First-principles data

hydroxylated monoclinic HfO2(-111) surface (2.3 terminal OH/nm², 2.3 bridging OH/nm²), surface O atom (bonded to Hf, and to P of the adsorbate; 0.1 Å above the adsorbate-free surface's top heavy atom) beside reacted PCl3 (split into Cl2P (on Hf and O) and Cl (on Hf)), surface concentration Γ = 0.76 nm⁻²; PBEsol ΔSCF on r2SCAN+rVV10 geometries (remark: its lab check passed, but had no case like this; other products may be lower); O 1s binding energy (referenced to the vacuum level of the adsorbate-free surface, calibrated to one measured line) 536.71 eV; binding energy offset of the oxygen 1s photoemission peak from the substrate's own peak 1.36 eV
wurtzite (B4) ZnO with a bare (10-10) surface, O atom (bonded to Mo, and to Zn of the surface) of intact adsorbed MoO2Cl2, surface concentration Γ = 0.75 nm⁻²; PBEsol ΔSCF on r2SCAN+rVV10 geometries (remark: its lab check passed, but had no case like this; partly dissociated, with a bond stretched by over 18%; at best metastable, as a reacted form is lower; less sure, as electrons probably drifted into a level that the hole pulls down); O 1s binding energy (referenced to the vacuum level of the adsorbate-free surface, calibrated to one measured line) 536.41 eV; binding energy offset of the oxygen 1s photoemission peak from the substrate's own peak 0.80 eV